DFT (LDA) run on TaVCrC (tantalum vanadium chromium carbide) (P-3m1), 6 GPa finished: change in volume = -2.222 %